{"formula": "TiV2Mo", "sg": "Fm-3m", "xc": "r2SCAN meta-GGA", "computed band gap [eV]": 0.00}
{"formula": "Ba3ZnO4", "sg": "Amm2", "xc": "HSE06 hybrid DFT", "computed smallest direct gap [eV]": 3.153}
{"formula": "TaZr2TiN2", "sg": "Amm2", "xc": "r2SCAN meta-GGA", "density of states within about 0.2 eV of the Fermi level [states/eV per atom]": 0.418}
{"formula": "Sr2PtZn3Ga4", "sg": "P-4m2", "xc": "optB88-vdW", "formation energy [eV per atom]": -0.49}
{"formula": "Fr2ZrH6", "sg": "P-3m1", "xc": "DFT (PBEsol)", "computed band gap [eV]": 0.88}
{"formula": "Co4PtNi3", "sg": "C2/m", "xc": "EAM (force field)", "bulk modulus [GPa]": 181}
{"formula": "InAlS2", "sg": "I-42d", "xc": "rev-vdW-DF2", "hole mass (harmonic mean over directions) [m_e]": 0.512, "energy relative to the I4/mcm structure [meV/atom]": 89.20}
{"formula": "Pt8Al", "sg": "I4/mmm", "case": "uniaxial strain ε = -1% along [001]", "xc": "GFN1-xTB (tight binding)", "energy relative to the unstrained cell [meV/atom]": 0.425, "uniaxial stress, positive in tension [GPa]": -0.909}
{"formula": "Na2AuGaF6", "sg": "C2/m", "xc": "HSE06 hybrid DFT", "electron effective mass [electron masses]": 0.80}
{"formula": "TiTa5Ge3", "sg": "R3", "case": "under biaxial strain of +0.8% in the (0001) plane", "xc": "r2SCAN+SOC", "density of states within about 0.2 eV of the Fermi level [states/eV per atom]": 0.424}
{"formula": "Zn3InAlS6", "sg": "R3", "xc": "DFT-LDA", "computed band gap [eV]": 1.95}
{"formula": "MgHgTe2", "sg": "Pmn21", "case": "-1.5% uniaxial strain along [010]", "xc": "r2SCAN meta-GGA", "electron effective mass [electron masses]": 0.11}
{"formula": "Au4Si", "sg": "I-42m", "xc": "RPA@r2SCAN", "formation energy [eV per atom]": 0.05}
{"formula": "MgSc2SiO6", "sg": "R-3", "xc": "GW (G0W0 from r2SCAN)", "computed band gap [eV]": 7.23}
{"formula": "Mn2IrCo2CuAl2", "sg": "Fmm2", "xc": "vdW-DF2", "magnetic moment [μB per atom]": 1.00}
{"formula": "Mn2S3", "sg": "R-3c", "xc": "DFT (PBEsol)", "lattice constant a [Å]": 5.684, "lattice constant c [Å]": 15.52, "density [g/cm³]": 4.728, "mean distance to the nearest neighbour [Å]": 2.270, "shortest distance from S to its first shell of neighbours [Å]": 2.270, "longest distance from S to its first shell of neighbours [Å]": 2.303}
{"formula": "TiCu4Cd", "sg": "F-43m", "xc": "MACE-MPA-0 (machine-learned potential)", "longitudinal speed of sound in a polycrystal [km/s]": 4.676, "transverse speed of sound in a polycrystal [km/s]": 2.488, "elastic Debye temperature [K]": 343.7}
{"formula": "CoNi2Li", "sg": "P4/mmm", "xc": "DFT (PBEsol)", "density [g/cm³]": 6.988, "mean distance to the nearest neighbour [Å]": 2.423, "lattice constant a [Å]": 2.456, "lattice constant c [Å]": 7.222}
{"formula": "GdRhGa", "sg": "P-62m", "xc": "r2SCAN meta-GGA", "magnetic moment [μB per atom]": 2.40}
{"formula": "ZrTiSn2Se2", "sg": "P4mm", "xc": "HSEsol", "computed band gap [eV]": 0.00}
{"formula": "Cd4SnSe5", "sg": "I4/mmm", "case": "under uniaxial strain of +1.5% in the [110] direction, other dimensions fixed", "xc": "DFT (PBEsol)", "density of states within about 0.2 eV of the Fermi level [states/eV per atom]": 0.169, "energy relative to the unstrained cell [meV/atom]": 1.546, "uniaxial stress, positive in tension [GPa]": 1.648}
{"formula": "UIrGa5", "sg": "P4/mmm", "case": "uniaxial strain ε = +1.5% along [100]", "xc": "DFT (PBEsol)", "density of states within about 0.2 eV of the Fermi level [states/eV per atom]": 0.593, "energy relative to the unstrained cell [meV/atom]": 2.554, "uniaxial stress, positive in tension [GPa]": 3.118}
{"formula": "Co2Pd8Ga", "sg": "C2/m", "xc": "r2SCAN meta-GGA", "magnetic moment [μB per atom]": 0.52}
{"formula": "PbLaN", "sg": "P4/nmm", "xc": "DFT-LDA", "density of states within about 0.2 eV of the Fermi level [states/eV per atom]": 0.727}